At the r²SCAN+SOC level, In5 Y3 (space group Cmmm, no. 65) shows a heat of formation of -0.58 eV atom⁻¹.

At the DFT (r2SCAN) level, Ge2 Ni2 Pd1 W1 (space group P4mm, no. 99) shows a heat of formation of -0.10 eV atom⁻¹.

At the hybrid DFT (HSE06) level, Ir1 Mo1 Ta6 W4 (space group Imm2, no. 44) shows a heat of formation of -0.28 eV atom⁻¹.

At the RPA@PBEsol level, Fe4CoSn2 (space group R-3m) (remark: doubtful: it includes the strain energy of another functional's geometry) shows a heat of formation of 0.05 eV atom⁻¹.

According to DFT-PBEsol, Ga1 Hg1 Ni2 (space group P42/mmc, no. 131) has a heat of formation of -0.13 eV atom⁻¹.

At the DFT (r2SCAN) level, Al2 Pt1 Rh1 (space group Fm-3m, no. 225) shows a heat of formation of -1.06 eV atom⁻¹.

At the DFT-PBEsol level, Nb3 P4 (space group Immm, no. 71) shows a heat of formation of -0.37 eV atom⁻¹.

According to DFT (r2SCAN), SrCuF6 (space group R-3m) (remark: doubtful: it includes the strain energy of another functional's geometry) has a heat of formation of -2.42 eV atom⁻¹.

According to MS0, As4 U3 (space group I-43d, no. 220) (remark: doubtful: it includes the strain energy of another functional's geometry) has a heat of formation of -0.58 eV atom⁻¹. In the lab, As4 U3 (I-43d) shows a formation enthalpy of -720 kJ/mol (298 K).

At the hybrid DFT (HSE06) level, CsIBr6 (space group P-1) (started as P-1) (remark: doubtful: it relaxed to a cell whose proportions differ from the given one's by over 8%) shows a heat of formation of -0.62 eV atom⁻¹.

At the hybrid DFT (HSE06) level, Ag4AlGa3S8 (space group C2) shows a heat of formation of -0.69 eV atom⁻¹.

According to DFT-PBEsol, Ga1 Ni1 Ta1 (space group P-62m, no. 189) has a heat of formation of -0.36 eV atom⁻¹.

At the r²SCAN+D3(BJ) level, Ga1 In1 S1 Te1 (space group R3m, no. 160) shows a heat of formation of -0.57 eV atom⁻¹.

At the DFT (r2SCAN) level, F4 H1 K5 (space group R-3m, no. 166) shows a heat of formation of -2.41 eV atom⁻¹.

According to DFT-PBEsol, Ba4SrPbN2Bi2 (space group Cmmm) has a heat of formation of -0.69 eV atom⁻¹.

According to DFT-PBEsol, Ge1 Li1 Rh1 Ti1 (space group F-43m, no. 216) has a heat of formation of -0.76 eV atom⁻¹.

According to LAK, Cl4 Li2 Mg1 (space group Cmmm, no. 65) has a heat of formation of -2.17 eV atom⁻¹.

According to MACE-MPA-0 (machine-learned potential), PtO (space group P42/m) has a heat of formation of -0.32 eV atom⁻¹. In the lab, PtO (P42/mmc) shows a formation enthalpy of -71.2 kJ/mol (298 K).

According to DFT-PBEsol, BaHfAs2O8 (space group P-3m1) has a heat of formation of -2.27 eV atom⁻¹.

At the PET-OMat-S (machine-learned potential) level, Ge1 Ni1 Pr1 (space group P63/mmc, no. 194) (remark: doubtful: it relaxed to a cell whose proportions differ from the given one's by over 8%) shows a heat of formation of -0.69 eV atom⁻¹.

According to rev-vdW-DF2, Hf2Al (space group I4/mmm) (remark: doubtful: it includes the strain energy of another functional's geometry) has a heat of formation of -0.25 eV atom⁻¹.

According to optPBE-vdW, Ni1 Rh2 Se6 (space group C2/m, no. 12) (remark: doubtful: it includes the strain energy of another functional's geometry) has a heat of formation of -0.32 eV atom⁻¹.

According to hybrid DFT (HSE06), Cd1 Se3 Te1 Zn3 (space group Imm2, no. 44) has a heat of formation of -0.75 eV atom⁻¹.

At the DFT (LDA) level, Li1 P1 Ru2 (space group Cmcm, no. 63) (remark: doubtful: it includes the strain energy of another functional's geometry) shows a heat of formation of -0.38 eV atom⁻¹.

At the DFT (LDA) level, Ta1 Ti1 W2 (space group Pm-3m, no. 221) (remark: doubtful: it includes the strain energy of another functional's geometry) shows a heat of formation of -0.01 eV atom⁻¹.

At the DFT-PBEsol level, Cu1 Pd2 Zr1 (space group I4/mmm, no. 139) shows a heat of formation of -0.63 eV atom⁻¹.

At the hybrid DFT (HSE06) level, PtNiCu3Al5 (space group P4mm) shows a heat of formation of -0.50 eV atom⁻¹.

At the DFT-PBEsol level, Ba1 Cu2 S4 Ti1 (space group I222, no. 23) shows a heat of formation of -1.11 eV atom⁻¹.

At the r²SCAN+rVV10 level, InSnGaF6 (space group P3) shows a heat of formation of -2.50 eV atom⁻¹.

At the DFT-PBEsol level, Al1 In5 P5 Sb1 (space group P3m1, no. 156) shows a heat of formation of -0.19 eV atom⁻¹.

According to PET-OMat-S (machine-learned potential), Cr1 N5 Ti4 (space group R-3m, no. 166) has a heat of formation of -1.52 eV atom⁻¹.

According to DFT-PBEsol, Ga1 Sr3 (space group P4/mmm, no. 123) has a heat of formation of -0.19 eV atom⁻¹.